{"compound": "C10H24Cu2N4O8", "space_group": "P-1", "system": "at a pressure of 2 GPa", "method": "rVV10", "remark": "not the ground state; doubtful", "lowest zone-center optical phonon frequency (negative if imaginary) [cm⁻¹]": 70.76}
{"compound": "NbW2MoS8", "space_group": "Pmm2", "system": "+1.2% shear strain between [001] and [100]", "method": "r²SCAN+D3(BJ)", "mean nearest-neighbour distance [Å]": 2.408, "shortest S nearest-neighbour distance [Å]": 2.404, "distance from S to its farthest first-shell neighbor [Å]": 2.449}
{"compound": "TaMoRh8", "space_group": "Cmmm", "system": "+2% biaxial strain in the (001) plane", "method": "PET-OMat-S (machine-learned potential)", "E_strain [meV atom⁻¹]": 11.71, "⟨σ_∥⟩ (tension positive) [GPa]": 6.143}
{"compound": "MgZrPd2", "space_group": "P4/mmm", "method": "PET-MAD-S 1.6 (machine-learned potential)", "K_0 [GPa]": 85}
{"compound": "Ga2CdSc2", "space_group": "P4/mbm", "method": "SCAN", "remark": "doubtful: it includes the strain energy of another functional's geometry", "E_form [eV/atom]": -0.63}
{"compound": "HfTiNbSn", "space_group": "P4mm", "method": "PET-MAD-S 1.6 (machine-learned potential)", "mean atomic volume [Å³ per atom]": 19.6}
{"compound": "CsCl-type uranium monoarsenide", "expt.": "UAs (NaCl type, Fm-3m): ordered moment 1.92 μB (for U, type I phase, just above the 63 K moment-jump transition, neutron diffraction)", "method": "DFT (PBEsol)", "c12 [GPa]": 77.63, "c44 [GPa]": 23.16, "largest local spin magnetic moment μ_spin [Bohr magnetons]": 2.166, "polycrystalline Poisson's ratio ν (Hill average)": 0.369, "longitudinal sound speed in the polycrystalline material [km/s]": 3.499, "shear sound speed (polycrystalline) [km/s]": 1.594}
{"compound": "Cu6NbY2", "space_group": "P6/mmm", "method": "r²SCAN+D3(BJ)-ATM+SOC", "E_form [eV/atom]": -0.02}
{"compound": "Te2PtS6", "space_group": "C2/m", "system": "-0.75% [010] uniaxial strain", "method": "PET-MAD-S 1.6+D3(BJ) (machine-learned potential)", "mean atomic volume [Å³ per atom]": 23.1}
{"compound": "CdSr3Sb2O9", "space_group": "P-3m1", "method": "PET-OMat-S (machine-learned potential)", "lowest zone-center optical phonon frequency (negative if imaginary) [cm⁻¹]": -161.5}
{"compound": "WTeO6", "space_group": "Cmmm", "system": "(100) biaxial strain, ε = +0.8%", "method": "r2SCAN meta-GGA", "lattice parameter along the a axis [Å]": 7.294, "unit-cell parameter b [Å]": 12.78, "lattice parameter c [Å]": 7.628, "mass density [g/cm³]": 5.710, "mean nearest-neighbour distance [Å]": 1.900, "shortest O nearest-neighbour distance [Å]": 1.885}
{"compound": "Ni3Fe8Mn", "space_group": "Pmmm", "method": "DFT (PBEsol)", "remark": "without LO-TO splitting", "highest phonon wavenumber at q = 0 (without LO–TO splitting) [cm⁻¹]": 314}
{"compound": "ordered ZnSi0.75Ge0.25O3", "space_group": "P-1", "system": "at a pressure of 10 GPa", "method": "DSH", "theoretical E_g [eV]": 7.01}
{"compound": "ScY2LaP4", "space_group": "Imma", "system": "ordered, space group Imma, 46% unlike pairs", "method": "PET-OMat-S (machine-learned potential)", "E_form [eV/atom]": -1.54}
{"compound": "Ba2SrHf3O9", "space_group": "P4/mmm", "system": "at 1.5 GPa", "method": "r2SCAN meta-GGA", "lattice parameter along the a axis [Å]": 4.133, "lattice parameter c [Å]": 12.40, "mass density [g/cm³]": 8.170, "mean nearest-neighbour distance [Å]": 2.230, "shortest Hf nearest-neighbour distance [Å]": 2.032, "distance from Hf to its farthest first-shell neighbor [Å]": 2.087}
{"compound": "AlScSi2", "space_group": "P-3m1", "method": "HSE06 hybrid DFT", "theoretical E_g [eV]": 0.00}
{"compound": "ordered In0.75Ga0.25P0.5Sb0.5", "space_group": "Cm", "method": "r2SCAN meta-GGA", "lattice parameter along the a axis [Å]": 14.38, "unit-cell parameter b [Å]": 4.308, "lattice parameter c [Å]": 7.512, "mass density [g/cm³]": 5.218, "mean nearest-neighbour distance [Å]": 2.563, "lattice angle β of the conventional cell [deg]": 100.2}
{"compound": "Zn6MgTe7", "space_group": "R3m", "system": "(11-20) biaxial strain, ε = +1.5%", "method": "r2SCAN meta-GGA", "mean atomic volume [Å³ per atom]": 29.8}
{"compound": "Fe2Y4In3", "space_group": "P2/m", "method": "PBEsol+DMFT", "theoretical E_g [eV]": 0.00}
{"compound": "NiAs-type baria", "space_group": "P63/mmc", "expt.": "BaO (rock salt, Fm-3m): density 5.992 g/cm³ (298 K, X-ray density)", "method": "HSE06 hybrid DFT", "lattice parameter along the a axis [Å]": 3.781, "lattice parameter c [Å]": 6.594, "mass density [g/cm³]": 6.238, "mean nearest-neighbour distance [Å]": 2.735}
{"compound": "YO2", "space_group": "C2/m", "method": "HSE06 hybrid DFT", "theoretical E_g [eV]": 5.78}
{"compound": "PbCd2S3", "space_group": "P-3m1", "method": "DFT (PBEsol)", "E_form [eV/atom]": -0.55}
{"compound": "CoFe2", "space_group": "P-3m1", "system": "(0001) biaxial strain, ε = -1.2%", "method": "MACE-MPA-0 (machine-learned potential)", "E_strain [meV atom⁻¹]": 4.624, "⟨σ_∥⟩ (tension positive) [GPa]": -5.342}
{"compound": "Li2Ge2Se3", "space_group": "C2/m", "method": "r2SCAN meta-GGA", "E_form [eV/atom]": -0.65}
{"compound": "Sn5GaMn6Zr", "space_group": "P-6m2", "method": "DFT-LDA", "mean atomic volume [Å³ per atom]": 15.8}
{"compound": "Mn8CoNi3Al4", "space_group": "P-43m", "system": "-0.8% uniaxial strain along [110]", "method": "SevenNet-0 (machine-learned potential)", "E_strain [meV atom⁻¹]": 0.092, "applied uniaxial stress (σ > 0 for tension) [GPa]": -0.379}
{"compound": "VTiN2", "space_group": "R-3m", "system": "(0001) biaxial strain, ε = -2.25%", "method": "GFN1-xTB (tight binding)", "E_strain [meV atom⁻¹]": 10.70, "⟨σ_∥⟩ (tension positive) [GPa]": -9.997}
{"compound": "SnPt6W", "space_group": "P4/mmm", "method": "HSE06 hybrid DFT", "theoretical E_g [eV]": 0.00}
{"compound": "TiCaP2O8", "space_group": "C2/m", "system": "(100) biaxial strain, ε = +3.6%", "method": "r2SCAN meta-GGA", "median optical transition energy [eV]": 8.860, "⟨σ_∥⟩ (tension positive) [GPa]": 6.489}
{"compound": "CoPt4Mo3", "space_group": "Cmm2", "system": "with the lattice vectors of Mo3Ru4Co", "method": "r2SCAN meta-GGA", "mean nearest-neighbour distance [Å]": 2.616, "⟨d⟩ from the Pt site to its 12 NNs [Å]": 2.716}
{"compound": "Mn6FeAlO2", "space_group": "Fm-3m", "method": "LDA+U", "net spin moment [μB per atom]": 2.59}
{"compound": "ruthenium tetraoxide", "space_group": "C2/c", "system": "(001) biaxial strain, ε = +2%", "method": "GW (G0W0 from PBEsol)", "theoretical min. direct gap [eV]": 4.929}